PBEsol run on cubic RbMnF3 finished: volume per atom = 14.9 Å³ per atom